compound, case, functional, remark, result
OH-terminated amorphous HfO2 (6.7 OH nm⁻²), "full inhibitor layer of (3-aminopropyl)triethoxysilane (bound by APTES + H* → SiC7H18NO2* + C2H6O), 1.19 nm² surface unit cell, packing density 1.7 molecules/nm²", r2SCAN+rVV10, one patch of a glass that a learned potential made, "mean interatomic distance of the N-Hf bonds to the surface 2.43 Å; mean interatomic distance of the Si-O bonds to the surface 1.61 Å; mean Bader charge of the largest adsorbed fragment of a molecule 0.84 e; inhibitor-induced change in the dipole moment of the cell, relative to the uninhibited surface, positive if its positive end points away from the surface 0.36 e Å"
bare TiN(100), "reaction MoCl5 → MoCl4* + Cl* at a full inhibitor layer of octylphosphonic acid (bound by OctPO3H2 → PC8H18O3* + ½ H2; 5.0 per nm²), less one molecule per cell,, 1.78 nm² cell", r2SCAN+rVV10, an unconfirmed saddle, Mo–Cl distance of the forming or breaking bond in the activated complex 3.13 Å; Cl–Ti distance of the forming or breaking bond in the activated complex 3.73 Å
bare tungsten(110), "H2 adsorbed on a full inhibitor layer of pyrrole (bound by pyrrole → C4H4N* + ½ H2; 4.7 per nm²), 1.48 nm² surface unit cell, gas-phase pressure of 10 Pa", transition-state theory on optB88-vdW//r2SCAN+rVV10, r2SCAN+rVV10 missed its lab check on layers' densities and losses, "log10 of the equilibrium fractional coverage by the intact molecule at 250 °C, ignoring reactions -10.4"
OH-terminated amorphous SiO2 (4.1 OH nm⁻²), "reaction O-[C5H10F3Si]* + HfCl4 → O-HfCl3* + [C5H10F3Si]Cl at a full inhibitor layer of (dimethylamino)dimethyl(3,3,3-trifluoropropyl)silane (bound by SiMe2(C2H4CF3)(NMe2) + H* → SiC5H10F3* + C2H7N; 2.1 per nm²), less one molecule per cell,, 1.45 nm² surface unit cell, gas-phase pressure of 10 Pa", transition-state theory on ωB97M-V//r2SCAN+rVV10, not checked against measurements; one patch of a glass that a learned potential made; the slab has a lower form; with estimated vibrations, "log10(net TOF / s⁻¹) at 150 °C, without competing reactions -3.1; log10(net TOF / s⁻¹) at 250 °C, without competing reactions -2.7; log10(net TOF / s⁻¹) at 350 °C, without competing reactions -2.4"
bare amorphous Al2O3 surface, "reaction [C6H6N]* + Ru(tmm)(CO)3 → [C6H6N]Ru(tmm)(CO)2* + CO (Ru(tmm)(CO)3 = tricarbonyl(trimethylenemethane)ruthenium) at a full inhibitor layer of aniline (bound by aniline → C6H6N* + H*; 2.7 per nm²), less one molecule per cell,, 1.11 nm² surface unit cell, gas-phase pressure of 10 Pa", transition-state theory on r2SCAN+rVV10, "not checked against measurements; from a constrained structure, not a true saddle; one patch of a glass that a learned potential made; with estimated vibrations", "log10 A (s⁻¹), reaction from the adsorbed state, 250 °C 14.1; base-10 logarithm of the unimolecular rate constant from the adsorbed state in s⁻¹ at 250 °C -11.5"
bare molybdenum(110), "reaction Al(iBu)3 → Al(iBu)2* + iBu* (Al(iBu)3 = triisobutylaluminium) at a full inhibitor layer of butanethiol (bound by BuSH → C4H9S* + ½ H2; 5.9 per nm²), A = 1.54 nm² per cell", rev-vdW-DF2//r2SCAN+rVV10, "not checked against measurements; a surface atom is drawn up, over an unknown barrier; from a constrained structure, not a true saddle; its electronic state is in doubt; the inhibitors move aside, over an unknown barrier", "ΔE_TS (vs. separated reactants) 7.89 eV; barrier height measured from the adsorbed state 8.51 eV; shift of the transition-state energy by the inhibitor, inhibited less uninhibited surface, each at its best site 10.42 eV"
bare ruthenium(0001), "reaction [C4H9S]* + TiI4 → I* + [C4H9S]TiI3 at a full inhibitor layer of butanethiol (bound by BuSH → C4H9S* + ½ H2; 5.7 per nm²), 1.57 nm² surface unit cell, gas-phase pressure of 10 Pa", transition-state theory on r2SCAN+rVV10, "not checked against measurements; a higher saddle may lie on the way; an inhibitor lifts off the surface, over an unknown barrier; from a constrained structure, not a true saddle; includes a rearrangement of the surface; the top may be a constrained point on the way into the layer; with estimated vibrations", "Arrhenius activation energy of the surface reaction starting from the adsorbed state at 400 °C 2.52 eV; log10 A (s⁻¹), reaction from the adsorbed state, 400 °C 12.4; base-10 logarithm of the unimolecular rate constant from the adsorbed state in s⁻¹ at 400 °C -6.4; log10(k_rev/s⁻¹) at 400 °C 1.8; log10 of the reaction probability at 400 °C -18.7"
bare Cu(111), "reaction Ru(tmm)(CO)3 → Ru(tmm)(CO)2* + CO* (Ru(tmm)(CO)3 = tricarbonyl(trimethylenemethane)ruthenium) at a full inhibitor layer of pyridine (bound by pyridine → C5H4N* + ½ H2; 4.7 per nm²), less one molecule per cell,, 1.48 nm² cell, gas at 10 Pa", transition-state theory on r2SCAN+rVV10, "not checked against measurements; an unconfirmed saddle; the inhibitors move aside, over an unknown barrier; with estimated vibrations", "log10 A (s⁻¹), reaction from the adsorbed state, 250 °C 12.6; base-10 logarithm of the unimolecular rate constant from the adsorbed state in s⁻¹ at 250 °C -1.8; log10(k_rev/s⁻¹) at 250 °C 9.7; log10 of the gross forward rate per site in s⁻¹ at 250 °C, not corrected for the reverse reaction -10.5"
(2×1)-reconstructed Si(100) with each dimer capped by one NH2 and one H (NH2 groups all on the same side of the row), "reaction MoO2Cl2 → MoOCl2* + O*, A = 1.18 nm² per cell", HSE06-D3(BJ)//r2SCAN+rVV10, not checked against measurements; its electronic state is in doubt, adsorbed-product state energy with respect to the isolated reactants (with annealing of the surface) -2.93 eV
"amorphous MoO3 with 4.1 OH per nm² (a model of molybdenum's native oxide), carrying the product of O-H* + Ru(EtCp)(NC4H4) → O-Ru(EtCp)* + pyrrole", "reaction Ru(EtCp)* + H2 → RuH(EtCp)* + H* (with that H on an atom that held the fragment), 1.46 nm² surface unit cell, gas-phase pressure of 10 Pa", transition-state theory on rev-vdW-DF2//r2SCAN+rVV10, "not checked against measurements; from a constrained structure, not a true saddle; one patch of a glass that a learned potential made; the precursor's own reaction is doubtful; the product can fall back, so it assumes a further step that takes 1 s; with estimated vibrations", "log10(net TOF / s⁻¹) at 150 °C, without competing reactions -11.3; log10(net TOF / s⁻¹) at 250 °C, without competing reactions -11.1; log10(net TOF / s⁻¹) at 350 °C, without competing reactions -11.0; log10(net TOF / s⁻¹) at 450 °C, without competing reactions -10.9"
"hydroxylated hexagonal La2O3(0001), with 10.0 OH per nm²", "reaction [C6H6N]* + MoO2Cl2 → Cl* + [C6H6N]MoO2Cl at a full inhibitor layer of aniline (bound by aniline + OH* → C6H6N* + H2O; 3.3 per nm²), less one molecule per cell,, 1.20 nm² cell, gas at 10 Pa", transition-state theory on rev-vdW-DF2//r2SCAN+rVV10, "not checked against measurements; from a constrained structure, not a true saddle; the products lie above the transition state; the slab has a lower form; the surface has many forms, and lower ones may exist; with estimated vibrations", Arrhenius activation energy of the surface reaction starting from the adsorbed state at 400 °C 0.29 eV; base-10 logarithm of the unimolecular rate constant from the adsorbed state in s⁻¹ at 400 °C 11.0; log10 of the reaction probability at 400 °C 0.0
"bare TaN(100) (cubic, distorted)", "HfCl4 adsorbed on a full inhibitor layer of butylphosphonic acid (bound by BuPO3H2 → PC4H10O3* + ½ H2; 5.2 per nm²), 1.54 nm² surface unit cell, gas-phase pressure of 10 Pa", transition-state theory on optB88-vdW//r2SCAN+rVV10, not checked against measurements; includes a change in the slab's buckling; the ideal slab's distortion is peculiar to this cell; with estimated vibrations, "log10 of the equilibrium fractional coverage by the intact molecule at 250 °C, ignoring reactions -7.5"
amorphous Si3N4 surface with 4.3 F atoms and 4.3 NH groups per nm², "reaction Hf(OtBu)4 → Hf(OtBu)3* + OtBu* (opening one of the surface's Si-N bonds; Hf(OtBu)4 = tetrakis(tert-butoxo)hafnium), 1.16 nm² surface unit cell, gas-phase pressure of 10 Pa", transition-state theory on optB88-vdW//r2SCAN+rVV10, "r2SCAN+rVV10 missed its lab check on sticking probabilities; a higher saddle may lie on the way; crowded by its periodic images; its edge-sharing tetrahedra may be unusually reactive; one patch of a glass that a learned potential made; the product can fall back, so it assumes a further step that takes 1 s; the slab has a lower form; with estimated vibrations", "log10(net TOF / s⁻¹) at 150 °C, without competing reactions -3.7; log10(net TOF / s⁻¹) at 250 °C, without competing reactions -5.4; log10(net TOF / s⁻¹) at 350 °C, without competing reactions -7.5; log10(net TOF / s⁻¹) at 450 °C, without competing reactions -9.0"
OH-terminated amorphous Ta2O5 (4.7 OH nm⁻²), "reaction O-[C5H13O2Si]* + MoCl5 → O-MoCl4* + [C5H13O2Si]Cl at a full inhibitor layer of trimethoxy(propyl)silane (bound by Si(nPr)(OMe)3 + H* → SiC5H13O2* + CH4O; 1.6 per nm²), A = 1.27 nm² per cell", optB88-vdW//r2SCAN+rVV10, not checked against measurements; one patch of a glass that a learned potential made; the slab has a lower form, ΔE_rxn (separated reactants → adsorbed products) -0.73 eV; energy of the separated products relative to the separated reactants -0.04 eV
hydroxylated m-ZrO2(-111) slab carrying 4.5 bridging OH per nm², "reaction Zr(NMe2)4 → Zr(NMe2)3* + NMe2* (Zr(NMe2)4 = tetrakis(dimethylamido)zirconium) at a full inhibitor layer of butanethiol (bound by BuSH + OH* → C4H9S* + H2O; 3.0 per nm²), less one molecule per cell,, 1.33 nm² surface unit cell, gas-phase pressure of 10 Pa", transition-state theory on r2SCAN+rVV10, "not checked against measurements; a lower path may exist; from a constrained structure, not a true saddle; the rate leaves out the wait in a deeper state, so may be far too fast; the top may be a constrained point on the way into the layer; the top of the way in, as none of the reaction's own was located; with estimated vibrations", "log10 A (s⁻¹), reaction from the adsorbed state, 250 °C 13.5; base-10 logarithm of the unimolecular rate constant from the adsorbed state in s⁻¹ at 250 °C 5.9"